First-principles data

PBEsol run on TiTaNbSi3 (I4mm) finished: c-axis resistivity–mean free path product = 10.66 10⁻¹⁶ Ω m²
PBEsol run on Ba (I4/mmm, No. 139) finished: c-axis resistivity–mean free path product = 22.78 10⁻¹⁶ Ω m², E − E_bcc = -1.00 meV atom⁻¹
PBEsol run on tetragonal CaSi2 finished: c-axis resistivity–mean free path product = 30.52 10⁻¹⁶ Ω m², relative energy E_rel vs. the R-3m (form 1) polymorph = -7.42 meV atom⁻¹
PBEsol run on Nb3CN (R3m, No. 160) finished: c-axis resistivity–mean free path product = 9.334 10⁻¹⁶ Ω m²
PBE+D3(BJ) run on 1T-PtTe2 finished: c-axis resistivity–mean free path product = 17.03 10⁻¹⁶ Ω m²
PBE run on W2MoN3 (P-6m2, No. 187) finished: c-axis resistivity–mean free path product = 7.201 10⁻¹⁶ Ω m²
PBEsol run on LaPd2Ge2 (I4/mmm, No. 139) finished: c-axis resistivity–mean free path product = 8.727 10⁻¹⁶ Ω m²
PBE run on W4Ti (I4/m, No. 87) finished: c-axis resistivity–mean free path product = 7.795 10⁻¹⁶ Ω m²